Task: estimate the rev-vdW-DF2 result for the reaction IrCp(CO)2* → Ir(CO)2* + (Cp)* on Ir(111) precovered with 5.0 O per nm² (supercell area of 1.61 nm²) (remark: this method missed its lab check on clean surfaces' barriers; DFT didn't follow the whole path).
Answer: transition-state energy relative to the gas-phase reactant -2.44 eV and change in apparent activation energy relative to the clean surface, both measured from the gas phase 0.71 eV

Task: estimate the r²SCAN+rVV10//rev-vdW-DF2 result for the reaction SiHCl3* → SiHCl2* + Cl* on Ru/Si-terminated CsCl-type RuSi(110) with 16.5 Ru per nm² preadsorbed (supercell area of 0.97 nm²) (remark: the same calculation in rev-vdW-DF2 missed its lab check on clean surfaces' barriers; the program warned about an electronic state; the saddle is mainly another motion than the bond's breaking; further bonds break past the saddle).
Answer: transition-state energy relative to the gas-phase reactant -1.04 eV

Q: What does r²SCAN+rVV10//rev-vdW-DF2 give for SiI3OH* → SiI3* + OH* on Si-terminated Mo5Si3(110) (remark: the same calculation in rev-vdW-DF2 missed its lab check; the path may rise further; only an estimate, as no saddle converged)?
A: The transition-state energy relative to the gas-phase reactant is -0.78 eV.

Task: estimate the r²SCAN+rVV10//rev-vdW-DF2 result for the reaction Ti(CH3)Cl3* → Ti(CH3)Cl2* + Cl* on Si-terminated C54-TiSi2(111) precovered with 8.8 CH3 per nm² (1.36 nm² cell) (remark: the same calculation in rev-vdW-DF2 missed its lab check on clean surfaces' barriers; the barrier may be too high, as the path starts above the reactants' lowest state; the surface itself rearranges; the layer rearranges into a higher form than its reference, and a lower one may exist; may include a further rebuilding of the surface).
Answer: transition-state energy relative to the gas-phase reactant 1.55 eV

Task: estimate the RPBE//rev-vdW-DF2 result for the dissociation of adsorbed CH3CH(CH3)OH into adsorbed CH3C(CH3)OH and H on F-precovered Mo(110) (10.7 F atoms per nm²) (supercell area of 1.12 nm²) (remark: the layer has a lower arrangement that the search missed; the barrier may be too high, as the path starts above the reactants' lowest state; the barrier may be too low, as DFT didn't follow the whole path; any barrier to entering the layer is left out).
Answer: transition-state energy relative to the gas-phase reactant 1.14 eV

Task: estimate the RPBE//rev-vdW-DF2 result for the reaction cyclo[CH2CH2CH2CH2CH2]* → cyclo[CH2CH2CH2CH2CH]* + H* on Si/Ti-terminated Ti5Si3(0001) (remark: the program warned about an electronic state).
Answer: transition-state energy relative to the gas-phase reactant 0.86 eV

Q: What does r²SCAN+rVV10//rev-vdW-DF2 give for adsorbed SiH3Cl → adsorbed SiH3 + adsorbed Cl on Co/Si-terminated CoSi(100) bearing 3.2 Me-amd ligands per nm² (1.56 nm² cell, Me-amd: N,N'-dimethylacetamidinate) (remark: the same calculation in rev-vdW-DF2 missed its lab check on clean surfaces' barriers; the layer has a lower arrangement that the search missed; the slab's lower magnetic state isn't used)?
A: The transition-state energy relative to the gas-phase reactant is -0.10 eV.

Task: estimate the r²SCAN+rVV10//rev-vdW-DF2 result for the reaction MoO2Cl2* → MoO2Cl* + Cl* on Si-terminated tetragonal MoSi2(112) precovered with 6.5 CH3 per nm² (supercell area of 1.24 nm²) (remark: the same calculation in rev-vdW-DF2 missed its lab check on clean surfaces' barriers; the layer has a lower arrangement that the search missed; the surface itself rearranges; the layer rearranges into a higher form than its reference, and a lower one may exist; may include a further rebuilding of the surface).
Answer: transition-state energy relative to the gas-phase reactant -2.81 eV and change in apparent activation energy relative to the clean surface, both measured from the gas phase 0.46 eV

Q: What does rev-vdW-DF2 give for H abstraction from adsorbed SiH3N(C(CH3)(NCH(CH3)2))(CH(CH3)2) to give adsorbed SiH2N(C(CH3)(NCH(CH3)2))(CH(CH3)2) and adsorbed H on the Ni/Si-terminated NiSi(010) surface (axes b < a < c) (remark: this method missed its lab check)?
A: The transition-state energy relative to the gas-phase reactant is -2.26 eV.

Task: estimate the RPBE//rev-vdW-DF2 result for the reaction Ru(tmm)(CO)3* → Ru(CH2C(CH)CH2)(CO)3* + H* on Ru(10-15) precovered with 8.9 NH per nm² (1.69 nm² cell, tmm: trimethylenemethane).
Answer: transition-state energy relative to the gas-phase reactant 2.47 eV and change in apparent activation energy relative to the clean surface, both measured from the gas phase 3.86 eV

Task: estimate the rev-vdW-DF2 result for the reaction Ni(CH2CHCH2)(Cp)* → Ni(CH2CHCH)(Cp)* + H* on Al/Ni-terminated NiAl(110) precovered with 22.4 Ni per nm² (supercell area of 0.94 nm²) (remark: this method missed its lab check on clean surfaces' barriers; the surface itself rearranges; the layer rearranges into a higher form than its reference, and a lower one may exist; only an estimate, as no saddle converged).
Answer: transition-state energy relative to the gas-phase reactant -2.60 eV

Q: What does optB88-vdW//rev-vdW-DF2 give for the reaction Rh(CH2CHCHCH2)(Cp)* → Rh(CH2CHCHCH)(Cp)* + H* on Rh(111) precovered with 12.7 H per nm² (supercell area of 1.57 nm²) (remark: the same calculation in rev-vdW-DF2 missed its lab check on clean surfaces' barriers)?
A: The transition-state energy relative to the gas-phase reactant is -0.71 eV.

Task: estimate the optB88-vdW//rev-vdW-DF2 result for the reaction Co(tmeda)Cl2* → Co(CH3N(CH3)CH2CHN(CH3)CH3)Cl2* + H* on Si-terminated CoSi2(111) precovered with 8.1 Cl per nm² (1.49 nm² cell, tmeda: tetramethylethylenediamine) (remark: the same calculation in rev-vdW-DF2 missed its lab check on clean surfaces' barriers; the barrier may be far too high, as the path may not begin at the reactant's lowest pose; the surface itself rearranges).
Answer: transition-state energy relative to the gas-phase reactant 1.19 eV

Task: estimate the rev-vdW-DF2 result for AlCl2F(ads) → AlCl2(ads) + F(ads) over F-precovered (11.7 per nm²) Al/Ir-terminated IrAl(110) (supercell area of 1.02 nm²) (remark: this method missed its lab check on clean surfaces' barriers; the layer has a lower arrangement that the search missed; the surface itself rearranges; the layer rearranges into a higher form than its reference, and a lower one may exist; may include a further rebuilding of the surface; any barrier to entering the layer is left out; only an estimate, as no saddle converged).
Answer: transition-state energy relative to the gas-phase reactant -0.12 eV

Task: estimate the r²SCAN+rVV10//rev-vdW-DF2 result for the splitting of surface-bound AlI3 into surface-bound AlI2 and I on the Al/Co-terminated (110) face of CoAl already carrying 6.6 adsorbed chlorine atoms per square nanometer (supercell area of 0.91 nm²) (remark: the same calculation in rev-vdW-DF2 missed its lab check on clean surfaces' barriers; the saddle has no imaginary mode on a rigid slab; the layer rearranges into a higher form than its reference, and a lower one may exist; any barrier to entering the layer is left out; the slab's lower magnetic state isn't used).
Answer: transition-state energy relative to the gas-phase reactant -0.79 eV

Q: What does r²SCAN+rVV10//rev-vdW-DF2 give for the reaction SiHCl3* → SiCl3* + H* on Ni-terminated δ-Ni2Si(100) (axes b < a < c) precovered with 5.7 CO per nm² (1.05 nm² cell) (remark: the same calculation in rev-vdW-DF2 missed its lab check on clean surfaces' barriers; the layer rearranges into a higher form than its reference, and a lower one may exist)?
A: The transition-state energy relative to the gas-phase reactant is -0.59 eV and the change in apparent activation energy relative to the clean surface, both measured from the gas phase is 1.16 eV.

Task: estimate the r²SCAN+rVV10//rev-vdW-DF2 result for the fragmentation of surface-bound AlCp(CH3CH(CH2)CH3)2 into Al(CH3CH(CH2)CH3)2 and cyclopentadienyl adsorbates on the aluminum/ruthenium-terminated (110) facet of RuAl (remark: the same calculation in rev-vdW-DF2 missed its lab check; the slab's lower magnetic state isn't used).
Answer: transition-state energy relative to the gas-phase reactant -3.41 eV

Q: What does optB88-vdW//rev-vdW-DF2 give for the reaction ScCp3* → Sc(cyclo[CCHCHCHCH])Cp2* + H* on Al/Sc-terminated Al3Sc(111) precovered with 2.5 (Cp) per nm² (2.03 nm² cell) (remark: the same calculation in rev-vdW-DF2 missed its lab check on clean surfaces' barriers; the surface itself rearranges; any barrier to entering the layer is left out; only an estimate, as no saddle converged)?
A: The transition-state energy relative to the gas-phase reactant is -0.32 eV.

Q: What does r²SCAN+rVV10//rev-vdW-DF2 give for Ti(CH3)Cl3(ads) → TiCl3(ads) + CH3(ads) on Al3Ti(110) (Al termination, C precoverage 10.7 nm⁻²) (supercell area of 1.4 nm²) (remark: the same calculation in rev-vdW-DF2 missed its lab check on clean surfaces' barriers; the layer has a lower arrangement that the search missed; the surface itself rearranges; counts from the reactant's rearranged layer; the top may be too high, as its layer is in a higher form than the reactant's; may include a further rebuilding of the surface; any barrier to entering the layer is left out)?
A: The transition-state energy relative to the gas-phase reactant is -3.71 eV.

Task: estimate the RPBE//rev-vdW-DF2 result for the reaction ZrCpCl3* → ZrCpCl2* + Cl* on Si-terminated ZrSi2(021) (axes c < a < b) (remark: the barrier may be too low, as DFT didn't follow the whole path).
Answer: transition-state energy relative to the gas-phase reactant 0.26 eV

Q: What does r²SCAN+rVV10//rev-vdW-DF2 give for Si3H8(ads) → SiH3SiH2(ads) + SiH3(ads) on NbSi2(10-12) (Si termination, I precoverage 5.2 nm⁻²) (supercell area of 1.53 nm²) (remark: the same calculation in rev-vdW-DF2 missed its lab check on clean surfaces' barriers; DFT didn't follow the whole path)?
A: The transition-state energy relative to the gas-phase reactant is 0.41 eV.

Q: What does r²SCAN+rVV10//rev-vdW-DF2 give for the reaction SiH3CH3* → CH3* + SiH3* on Pt(111) (remark: the same calculation in rev-vdW-DF2 missed its lab check; it probably has a faster way to split; only an estimate, as no saddle converged; a reactant or product has no intact minimum)?
A: The transition-state energy relative to the gas-phase reactant is -0.28 eV.

Task: estimate the r²SCAN+rVV10//rev-vdW-DF2 result for the reaction Cu(Me-amd)* → Cu* + Me-amd* on Al-terminated θ-CuAl2(001) precovered with 21.9 Cu per nm² (1.46 nm² cell, Me-amd: N,N'-dimethylacetamidinate) (remark: the same calculation in rev-vdW-DF2 missed its lab check on clean surfaces' barriers; the layer has a lower arrangement that the search missed; the barrier may be too high, as the path starts above the reactants' lowest state; the surface itself rearranges; counts from the reactant's rearranged layer; the top may be too high, as its layer is in a higher form than the reactant's; the layer is metastable).
Answer: transition-state energy relative to the gas-phase reactant -4.68 eV

Q: What does rev-vdW-DF2 give for the reaction SiH2I2* → SiHI2* + H* on Si-terminated tetragonal WSi2(112) precovered with 9.6 CO per nm² (supercell area of 1.24 nm²) (remark: this method missed its lab check on clean surfaces' barriers; the layer has a lower arrangement that the search missed; the surface itself rearranges; counts from the reactant's rearranged layer; the search may have missed a lower arrangement of the layer; may include a further rebuilding of the surface; the layer is metastable; only an estimate, as no saddle converged; the top lies below the separated reactants or products)?
A: The transition-state energy relative to the gas-phase reactant is 0.80 eV.